Calculated properties

| Crystal | Symmetry | Case | Method | Result | experimental value |
|---|---|---|---|---|---|
| triclinic Sr$_3$YGaN$_4$ | P$\bar{1}$, triclinic | spin polarization neglected | DFT-r2SCAN | enthalpy of formation -0.93 eV per atom | - |
| Y2Cu2MgS5 | Cmc21 | - | r2SCAN+rVV10 | volumetric mass density 4.07 g/cm3; decomposition energy (negative if stable) 43 meV/atom; cohesive energy 5.01 eV per atom | - |
| monoclinic K$_2$V$_2$S$_5$(11$\bar{1}$) slab | C2/c, monoclinic | - | r2SCAN+rVV10 | γ$_{surf}$ 0.22 J/m² | - |
| Fe2O3 | Pc | - | r2SCAN+U | net spin moment 0.50 μB/atom | Fe2O3 (maghemite (γ)): saturation moment per atom = 0.486 μB (0 K) |
| rhombohedral Na$_4$AlNH$_4$ | R3m, rhombohedral | - | r2SCAN+rVV10 | volumetric mass density 1.86 g/cm3; decomposition energy (negative if stable) 47 meV/atom; cohesive energy 2.77 eV per atom | - |
| La2TiN3 | Immm | - | DFT-r2SCAN | volume 15.9 Å³/atom | - |
| monoclinic MnTc$_3$O$_8$(20$\bar{1}$) slab | C2/m, monoclinic | - | DFT-r2SCAN | workfunction 5.79 eV | - |
| orthorhombic V$_3$CoNi$_2$Si$_3$ | Amm2, orthorhombic | - | DFT-PBEsol | shear modulus G 120 GPa; Young's modulus of elasticity 303 GPa | - |
| MnFeRu2 | Pmm2 | - | DFT-r2SCAN | bulk modulus B$_0$ 203 GPa | - |
| Ca2Cu5N3 | P4/mmm | - | DFT-r2SCAN | volumetric mass density 4.89 g/cm3; decomposition energy (negative if stable) 144 meV/atom; cohesive energy 4.05 eV per atom; electronic density of states at the Fermi level N(E$_F$) 0.06 per eV per atom | - |
| tetragonal CaScCF | P4/nmm, tetragonal | - | DFT-r2SCAN | enthalpy of formation -1.72 eV per atom | - |
| Ni2HfO4 | P2/c | - | r2SCAN+U | enthalpy of formation -2.34 eV per atom | - |